Computed values

A Ga atom (neighbours O at 1.85, 1.87 and 1.87 Å; H at 1.58 Å; nearest metal Ga at 2.88 Å; 1.58 Å from the defect) at interstitial H (charge -1; as H on metal; nearest metals Ga at 1.6 Å, In at 2.3 Å, In at 2.9 Å, In at 3.5 Å and In at 3.6 Å) in a-In-Ga-O (cation ratio In:Ga = 2:1) was studied in DFT-r2SCAN (remark: not checked against measurements; a learned potential made the glass; usually not the lowest form at this charge; includes a lasting rearrangement of the glass; without the cell's charged background, about 0.2 eV higher per unit of positive charge; with the core hole its sign may differ), where its ΔEB(Ga 1s, initial state) with respect to the pristine-film Ga average equals -0.07 eV and its change in the atom's initial-state Ga 1s binding energy on introducing the defect equals -0.10 eV. Within DFT-r2SCAN, a Ga atom (bonded to 4 O; 2.52 Å from the defect) at interstitial H (charge +1; as a hydroxyl; nearest metals Ga at 2.5 Å, Ga at 2.5 Å, Zn at 2.9 Å, In at 3.0 Å and In at 3.9 Å) in In-Ga-Zn oxide (amorphous, 1:2:1 metal atomic ratio) (remark: not checked against measurements; a learned potential made the glass; without the cell's charged background, about 0.2 eV higher per unit of positive charge; with the core hole its sign may differ) is found to have a ΔEB(Ga 1s, initial state) with respect to the pristine-film Ga average of 0.14 eV and a change in the atom's initial-state Ga 1s binding energy on introducing the defect of 0.30 eV. Within DFT-r2SCAN, a Ga atom (bonded to 4 O; 3.94 Å from the defect) at interstitial H (charge +1; as a hydroxyl; nearest metals Ga at 2.3 Å, In at 2.6 Å, Ga at 2.7 Å, In at 2.9 Å and In at 2.9 Å) in amorphous In-Ga oxide (In:Ga = 1:5) (remark: not checked against measurements; a learned potential made the glass; without the cell's charged background, about 0.2 eV higher per unit of positive charge; with the core hole its sign may differ) is found to have a ΔEB(Ga 1s, initial state) with respect to the pristine-film Ga average of 0.18 eV and a change in the atom's initial-state Ga 1s binding energy on introducing the defect of 0.12 eV. A Ga atom (bonded to 4 O; 2.40 Å from the defect) at an O vacancy holding one H (charge +1; as H on metal; the missing O was bonded to 2 Ga and 2 Zn; nearest metals Zn at 1.9 Å, Ga at 1.9 Å, Zn at 2.4 Å, Ga at 2.4 Å and Zn at 3.4 Å) in a-Ga-Zn-O (cation ratio Ga:Zn = 2:1) was studied in DFT-r2SCAN (remark: not checked against measurements; a learned potential made the glass; without the cell's charged background, about 0.2 eV higher per unit of positive charge; with the core hole its sign may differ), where its ΔEB(Ga 1s, initial state) with respect to the pristine-film Ga average equals 0.59 eV and its change in the atom's initial-state Ga 1s binding energy on introducing the defect equals 0.46 eV. Within DFT-r2SCAN, a Ga atom (bonded to 4 O; 3.85 Å from the defect) at interstitial H (charge +1; as a hydroxyl; nearest metals Ga at 2.3 Å, Zn at 2.3 Å, Ga at 2.4 Å, Ga at 2.5 Å and In at 2.8 Å) in In-Ga-Zn oxide (amorphous, 1:4:1 metal atomic ratio) (remark: not checked against measurements; a learned potential made the glass; without the cell's charged background, about 0.2 eV higher per unit of positive charge; with the core hole its sign may differ) is found to have a ΔEB(Ga 1s, initial state) with respect to the pristine-film Ga average of -0.10 eV and a change in the atom's initial-state Ga 1s binding energy on introducing the defect of 0.11 eV. A Ga atom (bonded to 4 O; 3.22 Å from the defect) at an O vacancy (charge 0; the missing O was bonded to 2 Ga and 1 Zn; nearest metals Ga at 1.6 Å, Zn at 1.7 Å, Ga at 2.8 Å, Zn at 3.0 Å and Ga at 3.2 Å) in a-Ga-Zn-O (cation ratio Ga:Zn = 1:1) was studied in DFT-r2SCAN (remark: not checked against measurements; a learned potential made the glass; with the core hole its sign may differ), where its ΔEB(Ga 1s, initial state) with respect to the pristine-film Ga average equals -0.05 eV and its change in the atom's initial-state Ga 1s binding energy on introducing the defect equals -0.04 eV. Within DFT-r2SCAN, a Ga atom (neighbours O at 1.79, 1.85, 1.86 and 1.99 Å; nearest metal Ga at 2.84 Å; 2.8 Å from the defect) at an O vacancy (charge +2; the missing O was bonded to 3 Ga; nearest metals Ga at 1.8 Å, Ga at 2.1 Å, Ga at 2.8 Å, In at 3.1 Å and Ga at 3.5 Å) in a-In-Ga-O (cation ratio In:Ga = 1:2) (remark: not checked against measurements; a learned potential made the glass; without the cell's charged background, about 0.2 eV higher per unit of positive charge; with the core hole its sign may differ) is found to have a ΔEB(Ga 1s, initial state) with respect to the pristine-film Ga average of 0.06 eV and a change in the atom's initial-state Ga 1s binding energy on introducing the defect of 0.34 eV. Within DFT-r2SCAN, a Ga atom (bonded to 4 O; 3.42 Å from the defect) at interstitial H (charge +1; as a hydroxyl; nearest metals Ga at 2.5 Å, Ga at 2.5 Å, Ga at 2.8 Å, Zn at 3.1 Å and Zn at 3.3 Å) in a-Ga-Zn-O (cation ratio Ga:Zn = 5:1) (remark: not checked against measurements; a learned potential made the glass; without the cell's charged background, about 0.2 eV higher per unit of positive charge; with the core hole its sign may differ) is found to have a ΔEB(Ga 1s, initial state) with respect to the pristine-film Ga average of 0.16 eV and a change in the atom's initial-state Ga 1s binding energy on introducing the defect of 0.10 eV. Within DFT-r2SCAN, a Ga atom (bonded to 5 O; to 4 O without the defect; 2.12 Å from the defect) at an O vacancy (charge +2; the missing O was bonded to 1 In and 2 Ga; nearest metals Ga at 1.9 Å, Ga at 2.1 Å, In at 2.4 Å, In at 3.4 Å and In at 3.6 Å) in a-In-Ga-O (cation ratio In:Ga = 1:1) (remark: not checked against measurements; a learned potential made the glass; without the cell's charged background, about 0.2 eV higher per unit of positive charge; with the core hole its sign may differ) is found to have a ΔEB(Ga 1s, initial state) with respect to the pristine-film Ga average of 0.49 eV and a change in the atom's initial-state Ga 1s binding energy on introducing the defect of 0.63 eV. Within DFT-r2SCAN, a Ga atom (with a share of the trapped electrons; neighbours O at 1.90, 1.94, 1.96 and 2.14 Å; nearest metal In at 2.60 Å; 2.17 Å from the defect) at an O vacancy with one H 2.3 Å away (charge -1; as H on metal; the missing O was bonded to 2 In and 2 Ga; the metals nearest to the vacant site are In at 1.8 Å, Ga at 2.2 Å, In at 2.4 Å, Ga at 2.4 Å and In at 2.8 Å) in In-Ga-Zn oxide (amorphous, 3:2:1 metal atomic ratio) (remark: not checked against measurements; a learned potential made the glass; metals trap two of the electrons, and in HSE06 such forms are almost never as stable as charge +1; without the cell's charged background, about 0.2 eV higher per unit of positive charge; with the core hole its sign may differ) is found to have a ΔEB(Ga 1s, initial state) with respect to the pristine-film Ga average of 0.51 eV and a change in the atom's initial-state Ga 1s binding energy on introducing the defect of 0.06 eV. Within DFT-r2SCAN, a Ga atom (bonded to 4 O; 3.82 Å from the defect) at an O vacancy (charge +2; the missing O was bonded to 1 In, 1 Ga and 2 Zn; nearest metals Zn at 1.9 Å, Ga at 2.2 Å, In at 2.6 Å, Zn at 2.7 Å and Zn at 3.0 Å) in underdense amorphous InGaZnO4 of density 4.75 g/cm³ (remark: not checked against measurements; a learned potential made the glass; includes a lasting rearrangement of the glass; without the cell's charged background, about 0.2 eV higher per unit of positive charge; with the core hole its sign may differ) is found to have a ΔEB(Ga 1s, initial state) with respect to the pristine-film Ga average of -0.21 eV and a change in the atom's initial-state Ga 1s binding energy on introducing the defect of 0.07 eV.